formula; space group; theory; result
Ba2FeInO6; Fm-3m; r²SCAN+U; "nearest neighbours (Fe–O) 1.91 Å; nearest neighbours (In–O) 2.15 Å; nearest neighbours (Ba–O) 2.87 Å"
Au2YSr; P4/mmm; r2SCAN meta-GGA; "nearest neighbours (Y–Au) 3.04 Å; nearest neighbours (Sr–Au) 3.39 Å"
AlSr4Ge3; Pmm2; r2SCAN meta-GGA; "nearest neighbours (Al–Ge) 2.61 Å; nearest neighbours (Ge–Ge) 2.65 Å; nearest neighbours (Sr–Ge) 3.31 Å; nearest neighbours (Sr–Al) 3.36 Å"
Ag4MgLa; F-43m; r2SCAN meta-GGA; "nearest neighbours (Ag–Ag) 2.80 Å; nearest neighbours (La–Ag) 3.31 Å; nearest neighbours (Mg–Ag) 3.31 Å"